Computed values

Ga2Al4O9 in P-3c1, #165 by HSE06 -> calculated band-gap energy 6.63 eV
SrIrGa3 in Cmcm, #63 by r2SCAN -> volume-normalized absorption cross section of a small nanosphere in water (400–700 nm) 18 μm²/μm³, volume-normalized absorption cross section of a small nanosphere in water (700–1350 nm) 5.4 μm²/μm³
C11H9N5O8 in Cc by r²SCAN+rVV10 -> energy spacing of the two uppermost valence bands 0.00 eV
Pb2SeI2 in R-3m, #166 by r²SCAN+rVV10 shifted to the HSE06 gap -> RI (long-wavelength limit) 2.94, ε_∞ 8.62, RI at 589 nm 3.41, zero-frequency electronic birefringence Δn(0) 0.062, optical birefringence at 589 nm 0.106, E_onset (direct absorption, α = 1/μm) 2.34 eV
Rb4La3PaTe8 in R-3m by r²SCAN+rVV10 -> formation energy from the elements -1.58 eV atom⁻¹
VGeSi in P3212, #153 by r2SCAN -> n(Si 3p) per atom summed over filled states 2.7, occupied Si 3p band center relative to the Fermi level -4.59 eV
Sr3PdIrO6 in C2/c by r2SCAN -> shear modulus G 49.5 GPa, Young's modulus 129 GPa, transverse contraction ratio 0.31, calculated density 6.99 g/cc, bulk modulus 110 GPa, universal elastic anisotropy index 0.26
CuHg(SeO3)2 in P21/c, #14 by r²SCAN+U -> calculated smallest direct gap 2.34 eV, calculated electronic band gap E_g with SOC included 2.32 eV
Ca2Zn15In2 in R-3m by r2SCAN -> worst-axis resistivity scaling figure of merit ρ_0 × λ 21.1 ×10⁻¹⁶ Ω m²
Mn2PaTaO8 in Imm2 by r²SCAN+U -> m_e* (DOS) 5.5 m0, N_C (300 K) 3.2e+20 per cm³, energy offset of the next same-spin conduction band 0.19 eV, absolute energy difference between the majority- and minority-spin conduction band edges 1.67 eV, hole mass 1.2 m0, density-of-states mass m_d* for holes 0.98 m0
Sc5Co2Ga in I4/mcm, #140 by r2SCAN -> 3d-projected local density of states at the Fermi level per eV per scandium atom 0.74, 3d-projected local density of states at the Fermi level per eV per cobalt atom 0.58, 4s-projected local density of states at the Fermi level per eV per gallium atom 0.017, 4p-projected local density of states at the Fermi level per eV per gallium atom 0.50
NaGaGe2O6 pyroxene by r²SCAN shifted to the HSE06 gap -> E_onset (direct absorption, α = 1/μm) 5.14 eV, calculated onset–gap separation (E_onset − E_gap) 0.34 eV, E_onset (direct absorption, α = 10/μm) 5.84 eV, α_direct at λ = 589 nm 0.00 per μm, ideal solar conversion efficiency of a 0.5 micron thick PV cell without phonon-assisted absorption 0.0 %